Computed values

At the harmonic transition-state theory on rev-vdW-DF2 level, the reaction Mo(C6H6)2* → Mo(cyclo[CCHCHCHCHCH])(C6H6)* + H* on Si-terminated hexagonal MoSi2(10-11) (remark: this method missed its lab check on barriers) shows a log10(kf/s⁻¹) at 200 °C of 2.1, a log10(kf/s⁻¹) at 300 °C of 3.8, a log10(kf/s⁻¹) at 400 °C of 5.1, a log10 kb (s⁻¹ per site, unit coverages) at 300 °C of -11.1 and a log10 of the reactive sticking coefficient at 300 °C of -2.5.
According to harmonic transition-state theory on optB88-vdW//rev-vdW-DF2, the reaction Rh(C2H4)2(Cp)* → Rh(cyclo[CCHCHCHCH])(C2H4)2* + H* on Rh(111) precovered with 3.8 NH per nm² (simulation cell of 1.57 nm² in the surface plane) (remark: the same calculation in rev-vdW-DF2 missed its lab check on clean surfaces' barriers; may be too fast, as any rise to the separated fragments isn't counted) has a log10(kf/s⁻¹) at 200 °C of 7.3, a log10(kf/s⁻¹) at 300 °C of 8.3 and a log10(kf/s⁻¹) at 400 °C of 9.0.
According to harmonic transition-state theory on rev-vdW-DF2, the elementary step *AlH2(N(CH3)3) → *AlH2 + *N(CH3)3 on the Al termination of RuAl(100) (remark: this method missed its lab check on barriers; the barrier may be too low, as DFT didn't follow the whole path) has a log10(kf/s⁻¹) at 200 °C of 5.9, a log10(kf/s⁻¹) at 300 °C of 7.2, a log10(kf/s⁻¹) at 400 °C of 8.1 and a log10 kb (s⁻¹ per site, unit coverages) at 300 °C of 5.1.
According to harmonic transition-state theory on RPBE//rev-vdW-DF2, the reaction Ru(dmbd)* + O* → Ru* + CH3C(CH2)C(CH2)(CH3)O* on Ru(0001) (dmbd: 2,3-dimethylbutadiene) (remark: the saddle is only one stage's, and another may be higher; DFT didn't follow the whole path) has a 200 °C forward rate constant per site at unit coverages, log10(k/s⁻¹) of -22.0, a 300 °C forward rate constant per site at unit coverages, log10(k/s⁻¹) of -16.2, a 400 °C forward rate constant per site at unit coverages, log10(k/s⁻¹) of -12.1 and a log10 kb (s⁻¹ per site, unit coverages) at 300 °C of 0.8.
According to harmonic transition-state theory on RPBE//rev-vdW-DF2, the elementary step cyclo[C(CH)CHCHCHCH]* → cyclo[C(C)CHCHCHCH]* + H* on the Ir(211) surface has a log10(kf/s⁻¹) at 200 °C of 10.8, a log10(kf/s⁻¹) at 300 °C of 11.2, a log10(kf/s⁻¹) at 400 °C of 11.5 and a log10 kb (s⁻¹ per site, unit coverages) at 300 °C of 5.8.
According to harmonic transition-state theory on optB88-vdW//rev-vdW-DF2, HCl* + O* → OH* + Cl* on RhAl (110), mixed Al–Rh terminated surface (remark: the same calculation in rev-vdW-DF2 missed its lab check on barriers; no saddle, as the path falls straight to the products) has a 200 °C forward rate constant per site at unit coverages, log10(k/s⁻¹) of 12.3, a 300 °C forward rate constant per site at unit coverages, log10(k/s⁻¹) of 12.2, a 400 °C forward rate constant per site at unit coverages, log10(k/s⁻¹) of 12.0 and a log10 kb (s⁻¹ per site, unit coverages) at 300 °C of 5.2.
At the harmonic transition-state theory on rev-vdW-DF2 level, the reaction NiCp2* → Ni(cyclo[CCHCHCHCH])(Cp)* + H* on Ni/Si-terminated NiSi(111) precovered with 2.6 H per nm² (simulation cell of 1.54 nm² in the surface plane) (remark: this method missed its lab check on clean surfaces' barriers; may be too fast, as any rise to the separated fragments isn't counted) shows a log10(kf/s⁻¹) at 200 °C of 4.4, a log10(kf/s⁻¹) at 300 °C of 6.1 and a log10(kf/s⁻¹) at 400 °C of 7.3.
At the harmonic transition-state theory on rev-vdW-DF2 level, the reaction Ta(CH3C(CH2)(CH3)N)(N(CH3)2)3* → Ta(N(CH3)2)3* + CH3C(CH2)(CH3)N* on Si-terminated TaSi2(10-12) (remark: this method missed its lab check on barriers; the barrier may be far too high, as the path may not begin at the reactant's lowest pose) shows a log10(kf/s⁻¹) at 200 °C of -9.0, a log10(kf/s⁻¹) at 300 °C of -5.4, a log10(kf/s⁻¹) at 400 °C of -2.8 and a log10 kb (s⁻¹ per site, unit coverages) at 300 °C of -18.8.
According to harmonic transition-state theory on r2SCAN+rVV10//rev-vdW-DF2, the reaction Al(CH3CH(CH2)CH3)I* → AlI* + CH3CH(CH2)CH3* on Al-terminated θ-CuAl2(001) (remark: the same calculation in rev-vdW-DF2 missed its lab check on barriers) has a log10(kf/s⁻¹) at 200 °C of 5.4, a log10(kf/s⁻¹) at 300 °C of 6.7, a log10(kf/s⁻¹) at 400 °C of 7.5 and a log10 kb (s⁻¹ per site, unit coverages) at 300 °C of 9.3.
According to harmonic transition-state theory on rev-vdW-DF2, the reaction Mo(cyclo[C(CH2CH2)CHCHCHCH])* → Mo* + cyclo[C(CH2CH2)CHCHCHCH]* on Mo(110) (remark: this method missed its lab check on barriers; the barrier may be far too high, as the path may not begin at the reactant's lowest pose; DFT didn't follow the whole path) has a log10(kf/s⁻¹) at 200 °C of 1.7, a log10(kf/s⁻¹) at 300 °C of 3.7, a log10(kf/s⁻¹) at 400 °C of 5.1 and a log10 kb (s⁻¹ per site, unit coverages) at 300 °C of 3.0.
According to harmonic transition-state theory on r2SCAN+rVV10//rev-vdW-DF2, the decomposition of chemisorbed or physisorbed CH3N(CH2)CH3 to surface-bound CH3N(CH2)CH2 and H on Al/Sc-terminated Al3Sc(111) (remark: the same calculation in rev-vdW-DF2 missed its lab check on barriers) has a log10(kf/s⁻¹) at 200 °C of 0.3, a log10(kf/s⁻¹) at 300 °C of 2.5, a log10(kf/s⁻¹) at 400 °C of 4.1 and a log10 kb (s⁻¹ per site, unit coverages) at 300 °C of 0.2.
According to harmonic transition-state theory on RPBE//rev-vdW-DF2, WBr* + H* → W* + HBr* on the silicon-terminated (112) surface of tetragonal WSi2 (remark: no saddle was found on the path) has a 200 °C forward rate constant per site at unit coverages, log10(k/s⁻¹) of -16.7, a 300 °C forward rate constant per site at unit coverages, log10(k/s⁻¹) of -11.3 and a 400 °C forward rate constant per site at unit coverages, log10(k/s⁻¹) of -7.4.